Compound  Symmetry  Method  K0 [GPa]
Ni5PtZn2  I4/mmm  DFT-r2SCAN  197
Au3Hf  I4/mmm  DFT-r2SCAN  168
O6V2W  P4_2/mnm  r2SCAN+U  226
Al3Co7  C2/m  DFT-r2SCAN  178
Ge2OsSi10Th3Y4  Pm  DFT-r2SCAN  100
Au2Ti6N5  R-3m  DFT-r2SCAN  225
GePPd2  Pmc2_1  DFT-r2SCAN  129
Ba2Ca13Pt6In3  C2/m  DFT-r2SCAN  38
Li23Nb8O32  Cm  DFT-r2SCAN  96
Bi2CrO12Se2  C2/c  r2SCAN+rVV10  21
Ga2TiZn  Pmma  DFT-r2SCAN  118
yttrium scandium gallium garnet (Ga3O12Sc2Y3)  -  DFT-r2SCAN  164